DFT results

compound & system & functional & result \\
\hline
gaseous ZnF2⁺ & doublet, cation of: zinc difluoride & ωB97X-D3(BJ) & Zn-F distance (center to ligand) 1.760 Å; F-Zn-F angle 180 degrees \\
gaseous ZnF(OH)⁻ & doublet, anion of: fluoro(hydroxo)zinc & ωB97X-D3(BJ) & Zn-F distance 1.899 Å; Zn-O distance 1.906 Å; F-Zn-O angle 115 degrees \\
the product complex of the gas-phase ligand exchange NbF5 + Zn(C2H5)2 → Nb(C2H5)F4 + Zn(C2H5)F & singlet & ωB97X-D3(BJ) & Zn-F distance (bond that the reaction forms) 2.05 Å; Zn-F Mayer bond order (bond that the reaction forms) 0.28 \\
the product complex of the gas-phase ligand exchange InF3 + Zn(C2H5)2 → In(C2H5)F2 + Zn(C2H5)F & singlet & ωB97X-D3(BJ) & Zn-F distance (bond that the reaction forms) 1.97 Å; Zn-F Mayer bond order (bond that the reaction forms) 0.41 \\
gas-phase TaF5···Zn(C2H5)2 adduct formed prior to ligand exchange to Ta(C2H5)F4 and Zn(C2H5)F & 2S+1 = 1 & ωB97X-D3(BJ) & Zn-F distance (bond that the reaction forms) 2.69 Å; Zn-F Mayer bond order (bond that the reaction forms) 0.04 \\
TS of the ligand exchange AlF3(g) + Zn(C2H5)2(g) → Al(C2H5)F2(g) + Zn(C2H5)F(g) & singlet-state reaction & ωB97X-D3(BJ) & Zn-F distance (forming bond) 2.18 Å; Zn-F Mayer bond order (forming bond) 0.24 \\
gaseous ZnFCl & - & PBE0-D3(BJ) & Zn-F distance (centre to ligand) 1.726 Å; Zn-Cl distance (centre to ligand) 2.055 Å; intrinsic atomic orbital charge on the central Zn 1.44 e; Bader charge on the central Zn 1.24 e \\